rock-salt MgS (space group Fm-3m) / HSE06 / calculated smallest direct gap 4.717 eV